{"formula": "orthorhombic Si2N2O", "sg": "Cmc2_1", "case": "Va_O–Va_O center, charge +1, spin 1/2, about Cs symmetry, nucleus: O with 2 Si at 1.63 to 1.64 Å, 3.61 Å from the atom with the most spin, mean of 2 alike", "xc": "PBEsol on HSE06 geometries", "remark": "this charge is never the stable one", "isotropic ¹⁷O hyperfine coupling a [MHz]": -4.12, "axial ¹⁷O hyperfine coupling b (A∥ = a + 2b) [MHz]": -0.47, "quadrupole coupling eQVzz/h of ¹⁷O [MHz]": -5.28, "net spin on the atom (in its Voronoi cell) [electrons]": 0.003}
{"formula": "hydrogenated amorphous silicon nitride (SiN:H) with 20% H (modelled as Si44N62H26)", "case": "one H2 molecule", "xc": "rev-vdW-DF2 on r2SCAN+rVV10 geometries", "remark": "not checked against measurements; the glass is a bond-switching model", "solution energy at the lowest site (from the free gas, negative if bound, median over 5 cells) [eV]": -0.06}
{"formula": "am-InGaZnO4", "case": "O atom (bonded to 2 In and 1 Ga; 3.27 Å from the defect) at an O vacancy holding one H (charge +1; as H on metal; the missing O was bonded to 2 In and 1 Zn; nearest metals In at 2.0 Å, In at 2.2 Å, Zn at 2.6 Å, Ga at 3.4 Å and Ga at 3.6 Å)", "xc": "LAK on r2SCAN geometries", "remark": "such values missed their lab check; a learned potential made the glass; includes a lasting rearrangement of the glass", "quadrupole coupling C_Q of ¹⁷O [MHz]": 3.98}
{"formula": "SiCl3CH2CHCH2 adsorbed on Ni/Si-terminated NiSi(111)", "xc": "detailed balance with unit sticking on r2SCAN+rVV10//rev-vdW-DF2", "remark": "the same calculation in rev-vdW-DF2 missed its lab check on binding energies", "log10 of the desorption rate constant in s⁻¹ (200 °C)": -1.8, "log10 of the desorption rate constant in s⁻¹ (300 °C)": 1.8, "log10 of the desorption rate constant in s⁻¹ (400 °C)": 4.4}
{"formula": "a-In–Ga–Zn–O with cation ratio In:Ga:Zn = 4:2:3", "case": "O atom (neighbours Ga at 1.78 Å (which has 4 O), In at 2.05 Å (5 O)), melt-quench model no. 4, without defects, 1 eV smearing, energy calibration from the experimental ZnO peak position", "xc": "r2SCAN with half a core hole", "remark": "not checked against measurements; a learned potential made the glass", "peak cross-section of the O K-edge absorption (1st of 3 peaks) [Mb]": 1.14, "peak cross-section of the O K-edge absorption (2nd of 3 peaks) [Mb]": 0.95, "peak cross-section of the O K-edge absorption (3rd of 3 peaks) [Mb]": 0.48}
{"formula": "CaF2", "sg": "Fm-3m", "case": "P on Ca's site", "xc": "r²SCAN", "remark": "this charge state isn't settled", "distance from the P atom to its nearest neighbour, Ca (charge -4) [Å]": 2.65, "displacement of the P atom from the lattice site (charge -4) [Å]": 1.35, "distance from the P atom to its nearest neighbour, Ca (charge -5) [Å]": 2.82, "displacement of the P atom from the lattice site (charge -5) [Å]": 1.32}
{"formula": "a-In–Ga–Zn–O with cation ratio In:Ga:Zn = 1:2:1", "case": "Zn atom (neighbours O at 1.98, 1.99, 2.16, 2.22 and 2.34 Å; nearest metal Ga at 3.22 Å; 2.44 Å from the defect) at interstitial H (charge +1; as a hydroxyl; nearest metals Ga at 2.4 Å, Ga at 2.4 Å, Zn at 2.4 Å, Ga at 2.7 Å and Zn at 2.9 Å)", "xc": "HSE06 ΔSCF on r2SCAN geometries", "remark": "not checked against measurements; a learned potential made the glass; without the cell's charged background, about 0.2 eV higher per unit of positive charge", "core-level Zn 2p binding-energy shift (relative to its element's mean in the defect-free film) [eV]": 0.41}
{"formula": "amorphous GaZnO_x (Ga/Zn = 1/5)", "case": "Zn atom (neighbours O at 2.01, 2.07 and 2.11 Å; H at 1.70 Å; nearest metal Zn at 2.61 Å; 1.7 Å from the defect) at an O vacancy holding one H (charge 0; as H on metal; the missing O was bonded to 4 Zn; nearest metals Zn at 1.7 Å, Zn at 2.1 Å, Zn at 2.2 Å, Zn at 2.7 Å and Ga at 3.2 Å)", "xc": "r²SCAN", "remark": "not checked against measurements; a learned potential made the glass; it may ionize in a larger cell; the isotropic part lacks core polarization; this form is never the stable one in HSE06", "isotropic ⁶⁷Zn hyperfine coupling [MHz]": 105, "principal ⁶⁷Zn hyperfine value (smallest in size) [MHz]": 99.0, "principal ⁶⁷Zn hyperfine value (middle in size) [MHz]": 101, "principal ⁶⁷Zn hyperfine value (largest in size) [MHz]": 116}
{"formula": "the gas-phase addition MoO2I2 + H2 → Mo(OH)2I2", "xc": "PBE0-D3(BJ)//ωB97X-D3(BJ)", "remark": "not checked against measurements", "activation enthalpy at 298 K (from separated reactants, singlet path) [kJ/mol]": 198.0}
{"formula": "asymmetric 26.5° grain boundary (7 -12 4)/(-13 -6 2) (Σ19) in fcc Ir", "xc": "RPBE", "remark": "not checked against measurements", "grain boundary energy [J/m²]": 1.91}
{"formula": "4H-SiC", "case": "point defect Mo_Si, k configuration on the Si sublattice, M(q = +2) = 0 μ_B, M(q = +1) = 1 μ_B", "xc": "HSE", "transition level above valence band (+2/+1) [eV]": 0.55, "transition level below conduction band (+2/+1) [eV]": 2.59}
{"formula": "cubic Mo", "sg": "Im-3m", "case": "random distribution of interstitial oxygen, concentration of 6.0 per 100 host sites, no thermal vibrations, isotropic average", "xc": "LDA + Kubo-Greenwood on PBEsol geometries", "remark": "not checked against measurements; not fully relaxed", "residual resistivity [μΩ cm]": 42.1, "residual resistivity per defect concentration [μΩ cm per % of sites]": 7.0}
{"formula": "HfZrO4", "sg": "Cmmm", "case": "W on Zr's site", "xc": "G0W0 from r2SCAN + r2SCAN relaxation energies", "remark": "spin-orbit coupling matters here, and is left out; less sure for a partly filled d or f shell; the host's gap may be too narrow; not converged with the cell's size; not checked against measurements", "transition level above valence band (+2/+1) [eV]": 3.13}
{"formula": "orthorhombic Mo2RuB2", "sg": "Pnnm", "case": "r2SCAN cell and atomic positions, with b > a > c", "xc": "LAK", "ballistic conductance per area (across the (111) plane) [×10¹⁵ S/m²]": 0.727}
{"formula": "reaction Me-amd* → CH3CNCH3* + CH3N* on Si-terminated MnP-type RhSi(011) (axes b < a < c)", "case": "Me-amd: N,N'-dimethylacetamidinate", "xc": "harmonic transition-state theory on r2SCAN+rVV10//rev-vdW-DF2", "remark": "the same calculation in rev-vdW-DF2 missed its lab check on barriers", "log10 of the forward rate constant in s⁻¹ (200 °C)": 2.0, "log10 of the forward rate constant in s⁻¹ (300 °C)": 3.9, "log10 of the forward rate constant in s⁻¹ (400 °C)": 5.3, "log10 of the backward rate constant in s⁻¹ (300 °C, per site at unit coverages)": 11.2}
{"formula": "cyclo[CH(SiI2)CHCHCHCH] ring on Si-terminated MoSi2(112) (tetragonal phase)", "xc": "r2SCAN+rVV10//rev-vdW-DF2", "remark": "the same calculation in rev-vdW-DF2 missed its lab check; the surface itself rearranges", "formation energy (against HI(g), SiH4(g), CH4(g) and H2(g)) [eV]": 2.51}
{"formula": "TiO2 in the rutile structure with Ge occupying 1 of the Ti sites in 8 formula units", "case": "epitaxial (110) film, 0% misfit strain, C2/m phase, ideal rutile frame with a ≤ b", "xc": "PBEsol on r2SCAN+rVV10 geometries", "remark": "not checked against measurements; for one orientation of the dopants", "mean Born effective charge of Ti along a [e]": 6.06, "mean Born effective charge of Ti along b [e]": 6.06, "mean Born effective charge of Ti along c [e]": 7.37, "mean Born effective charge of Ge along a [e]": 4.86, "mean Born effective charge of Ge along b [e]": 4.86, "mean Born effective charge of Ge along c [e]": 5.39}
{"formula": "the reaction CNH2* → CNH* + H* on Al-terminated θ-CuAl2(001)", "xc": "rev-vdW-DF2", "remark": "not checked against measurements", "reaction energy (each species adsorbed separately) [eV]": 0.07}
{"formula": "free-standing (011) slab of monoclinic (P21/c) HfO2 with 8 cation layers", "case": "adsorbate density 4 H2O/37 Å² on each face", "xc": "r2SCAN+rVV10", "remark": "the same calculation in HSE06 missed its lab check; some molecules are loosely bound and turn easily; sensitive to the arrangement of H; the k-mesh can miss a band edge", "ionisation energy (from the bulk band edge, mean of both faces) [eV]": 5.23}
{"formula": "HCOOH* dissociation into HCO* and OH* on Ru(0001) with 9.8 preadsorbed CO per nm²", "case": "supercell area of 1.02 nm²", "xc": "harmonic transition-state theory on optB88-vdW//rev-vdW-DF2", "remark": "the same calculation in rev-vdW-DF2 missed its lab check on clean surfaces' barriers; the barrier may be too high, as the path starts above the reactants' lowest state", "log10 of the forward rate constant in s⁻¹ (200 °C)": 0.7, "log10 of the forward rate constant in s⁻¹ (300 °C)": 2.6, "log10 of the forward rate constant in s⁻¹ (400 °C)": 4.0, "log10 of the backward rate constant in s⁻¹ (300 °C, per site at unit coverages)": 3.0}
{"formula": "extra Cu atom in borophosphosilicate glass with 3 B and 2 P per 14 Si", "case": "charge state +1, averaged over the lowest-energy site in each cell", "xc": "r²SCAN", "remark": "the glass is a bond-switching model", "Bader charge of Cu [e]": 0.74, "net spin moment [μB]": 0}
{"formula": "gas-phase dissociative ionization e⁻ + CH3CO → CH2=C=O + H⁺ + 2 e⁻", "case": "parent molecule: acetyl radical", "xc": "CCSD(T)//ωB97X-D3(BJ)", "remark": "not checked against measurements", "thermochemical threshold energy at 0 K [eV]": 15.40}
{"formula": "polar orthorhombic (Pca21) HfO2 with Gd on 6.25% of the cation sites and compensating vacancies on 1.56% of the O sites", "case": "(111) film at +3% biaxial strain, one quasi-random Hf30Gd2O63 cell, single domain, axis 1 the long one and 3 along the polarization as counted from fluorite", "xc": "r2SCAN+rVV10", "remark": "functionals disagree widely", "clamped-ion piezoelectric constant e33 [C/m²]": 0.52, "internal-strain part of the piezoelectric constant e33 [C/m²]": -2.71}
{"formula": "SiH2F2(a) → SiH2F(a) + F(a) on the Si-terminated (110) face of Mo3Si", "xc": "rev-vdW-DF2", "remark": "not checked against measurements", "reaction energy (each species adsorbed separately) [eV]": 0.49}
{"formula": "amorphous InZnO_x (In/Zn = 1/5)", "case": "O atom (neighbours Zn at 1.98 Å (which has 3 O), Zn at 2.01 Å (4 O), In at 2.11 Å (4 O), Zn at 2.14 Å (5 O); 2.71 Å from the defect) at an O vacancy (charge +1; the missing O was bonded to 1 In and 4 Zn; nearest metals Zn at 2.0 Å, Zn at 2.0 Å, Zn at 2.0 Å, In at 2.5 Å and Zn at 2.7 Å)", "xc": "HSE06 on r2SCAN geometries", "remark": "a learned potential made the glass; it may ionize in a larger cell; this form is never the stable one in HSE06", "net s spin on the atom (in its PAW sphere) [electrons]": 0.003, "net p spin on the atom (in its PAW sphere) [electrons]": 0.035}
{"formula": "wurtzite ZnO", "sg": "P6_3mc", "case": "point defect Ge_Zn, most stable geometry for each charge state", "xc": "DD-r2SCAN", "remark": "not checked against measurements", "lowest principal value of the elastic dipole (positive if it expands the crystal) (charge +2, Fermi level at the valence band top) [eV]": 3.8, "middle principal value of the elastic dipole (positive if it expands the crystal) (charge +2, Fermi level at the valence band top) [eV]": 6.0, "highest principal value of the elastic dipole (positive if it expands the crystal) (charge +2, Fermi level at the valence band top) [eV]": 6.0}
{"formula": "orthorhombic Sb2Se3", "case": "point defect Y_Sb, 4c site, 6 selenium neighbours, average distance 2.95 Å, chemical potentials fixed at the pure-element values", "xc": "rev-vdW-DF2 with HSE06 band edges", "remark": "not checked against measurements", "formation energy with Fermi level in mid gap [eV]": -3.96, "most stable charge with Fermi level in mid gap [e]": 0.00}
{"formula": "pair of neutral V and Xe atoms in vacuum", "case": "lowest-lying state found, classical elastic scattering, repulsive part of the interaction, Xe initially at rest, vs. V lab kinetic energy", "xc": "scalar-relativistic r2SCAN", "remark": "not checked against measurements", "nuclear stopping cross section (at 139 eV) [eV Å²]": 271, "nuclear stopping cross section (at 416 eV) [eV Å²]": 492, "nuclear stopping cross section (at 1388 eV) [eV Å²]": 838, "nuclear stopping cross section (at 4164 eV) [eV Å²]": 1300}
{"formula": "ZrF4 (β polymorph), (-111) surface", "case": "reaction Zr(py)* + 4 F* → Zr vacancy + ZrF4(py)(g) (py = pyridine) at a top Zr atom (originally bonded to 6 F), 1.80 nm² supercell", "xc": "r2SCAN+rVV10", "remark": "not checked against measurements; a state may be metastable", "desorption energy of the etch product [eV]": 2.91}
{"formula": "Ni(tmeda)Cl2 adsorbed on Si-terminated NiSi2(111)", "case": "tmeda: tetramethylethylenediamine", "xc": "rev-vdW-DF2", "remark": "this method missed its lab check; some starts fell apart, so it may be short-lived", "adsorption energy (negative if bound) [eV]": -1.59, "formation energy (against Ni(s), CH4(g), NH3(g), HCl(g) and H2(g)) [eV]": 3.51}
{"formula": "C11b MoSi2(110) / about 5 Å of melt-quenched TiN / C11b MoSi2(110) junction", "case": "most stable of 3 small samples, stacking sequence given bottom to top, close-packed rows aligned", "xc": "r²SCAN", "remark": "a learned potential made the glass; the film has reacted with the leads", "mean Bader charge of the interlayer's Ti atoms [e]": 1.70, "mean Bader charge of the interlayer's N atoms [e]": -1.70}
{"formula": "amorphous GaZnO_x (Ga/Zn = 1/1)", "case": "O atom (bonded to 1 Ga and 3 Zn; 2.68 Å from the defect) at an O vacancy holding one H (charge -1; as H on metal; the missing O was bonded to 3 Ga; nearest metals Ga at 1.8 Å, Ga at 1.9 Å, Ga at 2.3 Å, Zn at 3.1 Å and Zn at 3.2 Å)", "xc": "HSE06 on r2SCAN geometries", "remark": "such values missed their lab check; a learned potential made the glass; metals trap two of the electrons, and in HSE06 such forms are almost never as stable as charge +1", "quadrupole coupling C_Q of ¹⁷O [MHz]": 2.51}